DFT results

When Pb2Ir2O5 (space group P4/mmm) is calculated with DFT (PBEsol), the near-E_F spin polarization is -19.16 % and the highest spin magnetic moment among all atomic sites is 0.510 μ_B.
We ran PET-OMAD-S (machine-learned potential) on wurtzite InAs (space group P63mc) (-4.5% biaxial strain in the (0001) plane) and found that its wavenumber of the lowest-lying optical phonon at the Brillouin zone centre (negative if imaginary) is 32.99 cm^-1.
When cubic Pd2MnSb (space group Fm-3m, #225) (using the MnCo2Sb cell parameters) is calculated with PBE+D2, the density of states within about 0.2 eV of the Fermi energy is 0.425 states/eV per atom, the mean Fermi speed is 5.831 10⁵ m/s, the near-E_F spin polarization is -13.18 % and the highest spin magnetic moment among all atomic sites is 3.552 μ_B.
We ran MACE-MPA-0 (machine-learned potential) on cubic PdSi (space group P2_13, #198) and found that its G_Hill is 23.27 GPa, its Young's modulus (Voigt–Reuss–Hill average) is 65.43 GPa, its single-crystal elastic constant C11 is 139.3 GPa, its single-crystal elastic constant C12 is 103.9 GPa, its single-crystal elastic constant C44 is 27.95 GPa and its Poisson's ratio (Voigt–Reuss–Hill average) is 0.406.
When CdI2-type SnSe2 (under +5.4% shear between [1-100] and [0001]) is calculated with SevenNet-l3i5+D3(BJ) (machine-learned potential), the wavenumber of the lowest-lying optical phonon at the Brillouin zone centre (negative if imaginary) is 106.7 cm^-1.
When monoclinic VCrCN (space group Cm, #8) is calculated with DFT (PBE) (remark: not the ground state), the density of states within about 0.4 eV of the Fermi energy is 0.755 states/eV per atom and the highest spin magnetic moment among all atomic sites is 1.454 μ_B.
We ran PBE0@PBE on orthorhombic ordered Si0.5Ge0.5 (space group Pmm2, #25) (+0.8% isotropic strain within the (001) plane) and found that its calculated lowest direct band-gap energy E_dir is 1.673 eV.
We ran DFT (PBEsol) on Cu5FeSe6 (space group P3m1) (+3% biaxial strain in the (0001) plane, other dimensions held) and found that its density of states within about 0.4 eV of the Fermi energy is 0.628 states/eV per atom, its near-E_F spin polarization is -32.83 %, its highest spin magnetic moment among all atomic sites is 2.625 μ_B and its average in-plane stress (tensile positive) is 3.778 GPa.